At the optB88-vdW//rev-vdW-DF2 level, CH₃C(CH₂)(CH₃)N(ads) → CH₃C(CH₃)N(ads) + CH₂(ads) on Mo(111) (remark: not checked against measurements) shows a Δ_rE for separately adsorbed species of -0.12 eV.
According to RPBE//rev-vdW-DF2, the reaction CH3OH* → CH3O* + H* on Ru(10-11) (remark: not checked against measurements) has a Δ_rE for separately adsorbed species of -0.69 eV.
According to optB88-vdW//r²SCAN+rVV10, the reaction O-H* + AlMe2(OiPr) → O-AlMe(OiPr)* + CH4 (AlMe2(OiPr) = isopropoxodimethylaluminium) on amorphous SiO2 with 4.1 OH per nm² (1.45 nm² cell) (remark: not checked against measurements; one patch of a glass that a learned potential made; the slab has a lower form) has an E(separated products) − E(separated reactants) of -3.12 eV.
At the ωB97M-V//r²SCAN+rVV10 level, the etch step (*N)SiF3 + H2O(g) + H2O(g) → *NH + H2O(g) + SiF3(OH)(g) (H2O breaking the last Si-N back bond, with a second H2O as the proton's relay; once the site has reacted with 2 HF; the site also has a dative bond) on β-Si₃N₄(0001) with surface densities of 6.0 NH₂/nm² and 6.0 NH/nm² (surface area of 1.50 nm² per cell) (remark: not checked against measurements; other bonds change too; the reference surface relaxed to a lower form) shows an energy of reaction between the separated reactants and the separated products of -0.16 eV.
At the r²SCAN+rVV10 level, the reaction [C5H7O2]* + MoCl5 → Cl* + [C5H7O2]MoCl4* at a full inhibitor layer of acetylacetone (enol) (bound by Hacac + OH* → C5H7O2* + H2O; 3.6 per nm²), less one molecule per cell, on a-Al₂O₃ with an OH site density of 7.2 sites/nm² (A = 1.11 nm² per cell) (remark: not checked against measurements; one patch of a glass that a learned potential made; the slab has a lower form) shows an energy of the adsorbed products relative to the separated reactants of -0.03 eV.
At the optB88-vdW//r²SCAN+rVV10 level, the reaction MoCl5 → MoCl4* + Cl* at a full inhibitor layer of aniline (bound by aniline + OH* → C6H6N* + H2O; 2.3 per nm²) on hydroxylated (1̄11) surface of monoclinic ZrO₂, with 4.5 bridging OH groups per nm² (A = 1.33 nm² per cell) (remark: not checked against measurements; other bonds change too) shows an energy of the adsorbed products relative to the separated reactants of -1.81 eV.
According to RPBE//rev-vdW-DF2, the AlH(CH₃)₂Cl* + Ti(CH₃)Cl₂* ⟶ Ti(CH₃)₂Cl₂* + AlH(CH₃)Cl* step at the Al-terminated γ-TiAl (110) slab (remark: this method puts whole depositions too far uphill; a bond is so stretched that an adsorbate may be little more than its pieces; may include the slab's own magnetism) has a Δ_rE for separately adsorbed species of -0.39 eV.
At the optB88-vdW//rev-vdW-DF2 level, the reaction MoCl* → Mo* + Cl* on Mo/Si-terminated tetragonal MoSi2(110) (remark: this method puts whole depositions too far uphill) shows a Δ_rE for separately adsorbed species of 0.68 eV.
At the rev-vdW-DF2 level, the reaction CH3C(C)OH* → CH3C(C)O* + H* on Ir(111) (remark: not checked against measurements) shows a Δ_rE for separately adsorbed species of 0.22 eV.
According to rev-vdW-DF2, bond scission in Mo(HCl)NCl* to give MoNCl* and HCl* on a β-Mo₂N(001) slab terminated by Mo and N atoms (remark: this method puts whole depositions too far uphill) has a Δ_rE for separately adsorbed species of -0.16 eV.
According to r²SCAN+rVV10//rev-vdW-DF2, the reaction AlH(Cp)* → Al(Cp)* + H* on Al-terminated θ-CuAl2(001) (remark: this method puts whole depositions too far uphill) has a Δ_rE for separately adsorbed species of 0.31 eV.
According to rev-vdW-DF2, the reaction Al(CH3CH(CH2)CH3)2F* → Al(CH3CH(CH2)CH3)F* + CH3CH(CH2)CH3* on Al/Co-terminated CoAl(110) (remark: this method puts whole depositions too far uphill) has a Δ_rE for separately adsorbed species of -0.36 eV.